Computed values

[RPBE] manganese diffusion in the Rh lattice (remark: the same calculation in r2SCAN missed its lab check): Qd, including any defect formation = 3.33 eV
[r2SCAN] S migration along the coincidence-lattice interface of Rh(111) with Si-terminated 3C-SiC(111), 4:3 supercell match, relative rotation 30°, with the strain (0.7% and 0.7%) applied to SiC (remark: this method missed its lab check; an idealized interface): [-101] diffusion activation energy, migration plus any defect formation = 1.83 eV, [1-21] diffusion activation energy, migration plus any defect formation = 1.83 eV, minimum activation energy over directions, referenced to bulk diffusion = -0.34 eV, lowest grain-boundary diffusion activation energy relative to bulk, including the segregation energy = -1.07 eV
[PBEsol] S grain-boundary diffusion in the (11-21)[1-100] symmetric tilt GB of HCP Ru (remark: the same calculation in r2SCAN missed its lab check): [1-100] diffusion activation energy, migration plus any defect formation = 3.15 eV, [11-2-6] diffusion activation energy, migration plus any defect formation = 3.28 eV, minimum activation energy over directions, referenced to bulk diffusion = -0.09 eV, lowest grain-boundary diffusion activation energy relative to bulk, including the segregation energy = -1.50 eV
[RPBE] B diffusion along the coincidence interface of Mo(110) with Si-terminated 3C-SiC(111), matched at 6:5 surface cells, rotated by 19.5°, SiC strained by 2.3% and 0.2% (remark: the same calculation in r2SCAN missed its lab check; an idealized interface; some host atoms leave their sites in the lowest form): [-111] diffusion activation energy, migration plus any defect formation = 0.98 eV, [1-12] diffusion activation energy, migration plus any defect formation = 1.74 eV, minimum activation energy over directions, referenced to bulk diffusion = -0.22 eV, lowest grain-boundary diffusion activation energy relative to bulk, including the segregation energy = -2.11 eV
[r2SCAN] zinc diffusion in the Cu lattice (remark: this method missed its lab check): Qd, including any defect formation = 1.91 eV
[RPBE] lattice diffusion of As in fcc Ir (remark: the same calculation in r2SCAN missed its lab check): Qd, including any defect formation = 2.88 eV
[r2SCAN] diffusive transport of niobium along the Ir(111)/TiN(111) coincidence interface (TiN terminated by Ti), 16:13 supercell match, relative rotation 13.9°, with the strain (0.8% and 0.8%) applied to TiN (remark: this method missed its lab check; an idealized interface; metastable, as the host can rebuild around the defect): [-101] diffusion activation energy, migration plus any defect formation = 3.80 eV, [1-21] diffusion activation energy, migration plus any defect formation = 3.80 eV, minimum activation energy over directions, referenced to bulk diffusion = -0.55 eV, lowest grain-boundary diffusion activation energy relative to bulk, including the segregation energy = -0.36 eV
[r2SCAN] Hf diffusion along the coincidence interface of Ru(0001) with Ti-terminated TiN(111), matched at 16:13 surface cells, rotated by 13.9°, TiN strained by 0.3% and 0.3% (remark: this method missed its lab check; an idealized interface): [2-1-10] diffusion activation energy, migration plus any defect formation = 4.01 eV, [01-10] diffusion activation energy, migration plus any defect formation = 4.01 eV, minimum activation energy over directions, referenced to bulk diffusion = -0.85 eV, lowest grain-boundary diffusion activation energy relative to bulk, including the segregation energy = -1.15 eV
[PBEsol] O diffusion along the coincidence interface of Mo(110) with Ru(0001), matched at 15:16 surface cells, rotated by 24.7°, Ru strained by 3% and 0.9% (remark: the same calculation in r2SCAN missed its lab check; an idealized interface): [-111] diffusion activation energy, migration plus any defect formation = 0.87 eV, [1-12] diffusion activation energy, migration plus any defect formation = 0.87 eV
[RPBE] H diffusion along the coincident-site Cu(111)/Al2O3(0001) heterointerface (Al-terminated α-Al2O3), 13:4 supercell match, relative rotation 13.9°, with the strain (-4.2% and -4.2%) applied to Al2O3 (remark: the same calculation in r2SCAN missed its lab check; an idealized interface; the cell's two interfaces act on each other across the thin layer): [-101] diffusion activation energy, migration plus any defect formation = 0.58 eV, [1-21] diffusion activation energy, migration plus any defect formation = 0.58 eV, minimum activation energy over directions, referenced to bulk diffusion = 0.26 eV, lowest grain-boundary diffusion activation energy relative to bulk, including the segregation energy = -0.42 eV
[RPBE] C diffusion along the coincidence interface of Rh(111) with Ti(0001), 16:13 coincidence cell, rotation angle 13.9°, Ti strained by 1.6% and 1.6% (remark: the same calculation in r2SCAN missed its lab check; an idealized interface; metastable, as the host can rebuild around the defect; the defect probably lies lower away from the interface): [-101] diffusion activation energy, migration plus any defect formation = 0.74 eV, [1-21] diffusion activation energy, migration plus any defect formation = 0.74 eV, minimum activation energy over directions, referenced to bulk diffusion = -0.80 eV, lowest grain-boundary diffusion activation energy relative to bulk, including the segregation energy = -1.24 eV
[PBEsol] H diffusion along the coincidence interface of Ru(0001) with O-terminated α-quartz SiO2(0001), 13:4 supercell match, relative rotation 13.9°, with the strain (-0.9% and -0.9%) applied to SiO2 (remark: the same calculation in r2SCAN missed its lab check; an idealized interface; metastable, as the host can rebuild around the defect; some host atoms leave their sites in the lowest form): [2-1-10] diffusion activation energy, migration plus any defect formation = 1.47 eV, [01-10] diffusion activation energy, migration plus any defect formation = 1.47 eV, minimum activation energy over directions, referenced to bulk diffusion = 0.88 eV, lowest grain-boundary diffusion activation energy relative to bulk, including the segregation energy = -0.34 eV